SiBC (P-6m2)
functional: DFT (PBE)
energy of formation: 0.47 eV/atom

Pb2GeSiO8 (Cmm2)
functional: DFT (PBEsol)
energy of formation: -1.48 eV/atom